Calculated properties

* Ru(cyclo[C(CH(CH3)2)CHCHC(CH2)CHCH])(chd) adsorbed on Ru(0001), chd: 1,3-cyclohexadiene: r²SCAN+rVV10//rev-vdW-DF2 (remark: the same calculation in rev-vdW-DF2 missed its lab check) E_form (ref. Ru(s), CH4(g), H2(g)) 13.11 eV
* MoCp(NO) adsorbed on Mo(321): rev-vdW-DF2 (remark: this method missed its lab check; some starts fell apart, so it may be short-lived) E_form (ref. Mo(s), CH4(g), NH3(g), H2O(g), H2(g)) 4.21 eV
* interstitial oxygen in amorphous InGaZnO4 quenched at 3 K/ps, at a site where it rests at charge 0 as a peroxide ion, with O bonded to Zn at 2.08 Å, Ga at 2.20 Å, Zn at 2.21 Å, and O bonded to Ga at 1.93 Å, In at 2.20 Å, Fermi level at the conduction band minimum, against ½O2: HISS (remark: a learned potential made the glass; not checked against measurements, and a related check on crystals missed; one site in one model) defect formation energy, q = 0 0.64 eV, defect formation energy, q = -2 -1.48 eV